DFT results

Crystal	Case	Method	Remark	Absolute energy difference between the two domains [eV]
(Y_Hf, V_O) defect pair at the 180° domain wall parallel to (100) in the polar orthorhombic Pca2₁ phase of Hf₀.₅Zr₀.₅O₂	tetragonal pattern flipped across the wall, polar layers lined up, alternating cation planes stacked along c, complex in the +1 charge state occupying (0, 0, 0) and (0.25, -0.25, 0.25) of the nonpolar parent structure, 3-coordinated oxygen site, one complex every 51 Å² of wall	r²SCAN on r²SCAN+rVV10 geometries	not checked against measurements; uncorrected for its images' field, which can attract the wall	0.006